First-principles data

With vdW-DF-C09, we obtain for Ti$_2$CoAl$_3$ [Cmmm] a density of states within about 0.2 eV of the Fermi level of 0.943 states/eV per atom and a largest spin moment on one atom of 0.022 μB. Calculations on Si4GeSn3 [P3m1] (-1.6% biaxial strain in the (0001) plane) with r²SCAN+D3(BJ) yield a volume of 24.9 Å³/atom.